rev-vdW-DF2 run on SiHCl₃/W(110), clean surface, molecularly adsorbed at 0.88 per nm² (remark: at best metastable, as a reacted form is lower in r2SCAN+rVV10) finished: length of the shortest adsorbate-to-surface Cl-W bond = 2.80 angstrom
PBE0-D3(BJ)/SMD//B3LYP-D4 run on nucleophilic cleavage of the Si–O bond of Si(OH)₃–OZr(OH)₃, a molecular model of zirconium silicate, by the F⁻ ion in water, 1 M etchant, 3 more waters treated explicitly, associative channel (remark: this method missed its lab check; the metal has fewer neighbors than in many solids, so may react far more easily than its film; the metal may hold too few waters; forms with a further bridge, which can be much lower, were left out) finished: largest free energy barrier at 25 °C measured from the reactants or any preceding minimum = 77.0 kJ mol⁻¹, log10 of the reaction rate per bond in 1/s from the Eyring equation at 25 °C with 1 M etchant = -0.7
PBEsol ΔSCF on r²SCAN+rVV10 geometries run on SiO₂(101) (α-cristobalite, single SiOH: 4.9 nm⁻²), C atom (in C7H19HfN2O; bonded to 2 H, N and C; one of 2 alike) of the adsorbed product of the step O-Hf(NEtMe)3* + MeOH → O-Hf(NEtMe)2(OMe)* + HNEtMe (earlier: Hf(NEtMe)4 binds at O-H and loses NEtMe as HNEtMe), surface coverage 0.61 nm⁻² (remark: its lab check passed, but had no case like this; the product may have lower forms) finished: C 1s core ionization energy (relative to the vacuum level of the surface with no adsorbate, calibrated using one experimental peak) = 290.54 eV
harmonic transition-state theory on RPBE//rev-vdW-DF2 run on Mo(NH₂)Br₂(ad) → Mo(HBr)(NH)Br(ad) step on the Mo/N termination of β-Mo₂N(001) (remark: only an estimate, as no saddle converged) finished: base-10 logarithm of the forward reaction rate constant in s⁻¹ at 200 °C = -5.4, base-10 logarithm of the forward reaction rate constant in s⁻¹ at 300 °C = -2.0, base-10 logarithm of the forward reaction rate constant in s⁻¹ at 400 °C = 0.3
PBE0-D3(BJ)//ωB97X-D3(BJ) run on ion-pair production in the gas phase (e + W(CO)₄(PF₃) → CO⁺ + W(CO)₃(PF₃)⁻ + e) (remark: not checked against measurements) finished: thermochemical threshold at 0 K = 13.88 eV
ωB97X-D3(BJ) run on gaseous InFCl⁺, singlet, cation of: chlorofluoroindium finished: zero point energy (ZPE) = 0.089 eV
transition-state theory on r²SCAN-D4//PBE0-D3(BJ) run on gas-phase reaction Ni(Me-amd)2 + H2O → Ni(OH)(Me-amd) + HMe-amd, Me-amd: N,N'-dimethylacetamidinato (remark: not checked against measurements; the saddle lies below the separated products; the products need a change of spin; the barrier from the reactants' complex may be much higher) finished: log10(k_obs/s⁻¹) under pseudo-first-order conditions, 100 Pa co-reactant, 200 °C = -0.2, log10(k_obs/s⁻¹) under pseudo-first-order conditions, 100 Pa co-reactant, 300 °C = 0.3, log10(k_obs/s⁻¹) under pseudo-first-order conditions, 100 Pa co-reactant, 400 °C = 0.8
ωB97M-V//ωB97X-D3(BJ) run on gaseous AlCl(AsH3), name: (arsine)chloroaluminium (remark: not checked against measurements) finished: IP_vert = 8.56 eV, adiabatic ionization energy = 7.84 eV, EA_adiab = 0.06 eV, first VDE of the corresponding monoanion = 0.39 eV